First-principles data

[DFT-r2SCAN] Mg₃Rh₂Si₃ (No. 62): mean Bader basin volume (Mg) = 6.2 Å³, mean Bader basin volume (Rh) = 26.6 Å³, mean Bader basin volume (Si) = 20.4 Å³
[DFT-r2SCAN] As₂CuO₇Sc (No. 5): mean Bader basin volume (Cu) = 13.2 Å³, mean Bader basin volume (Sc) = 8.3 Å³, mean Bader basin volume (As) = 7.6 Å³, mean Bader basin volume (O) = 14.6 Å³